Calculated properties

## Cs2Rb2TeSe [C2/c], Imm2 order
r²SCAN results
a: 12.05 Å
cell parameter along the b axis: 16.94 Å
c: 8.528 Å
ρ_calc: 3.476 g/cm3
mean distance to the closest neighbouring atom: 3.614 Å

## monoclinic AgNCO [Pm]
SOGGA results
remark: doubtful: it includes the strain energy of another functional's geometry
energy relative to the ordered Cmcm structure: 56.83 meV per atom

## KLiTlP [R3m]
GGA-PBEsol results
calculated band gap Eg: 0.78 eV

## Cd7In3O2 [Cmmm]
GGA-PBEsol results
average DOS within approximately ±0.4 eV of the Fermi level: 0.294 states/eV per atom

## orthorhombic TiNb2 [Cmcm], -1% isotropic strain within the (100) plane
HSE results
calculated band gap Eg: 0.00 eV

## trigonal TiRu2MoN4 [P-3m1], at p = 12 GPa
PET-MAD-S 1.6 (machine-learned potential) results
V/N: 9.4 Å³/atom

## NiC2N2SeS [Cm], spins up-up-down
rev-vdW-DF2 results
mean distance to the closest neighbouring atom: 1.438 Å

## orthorhombic YP [Cmcm]
r²SCAN results
average DOS within approximately ±0.2 eV of the Fermi level: 0.055 states/eV per atom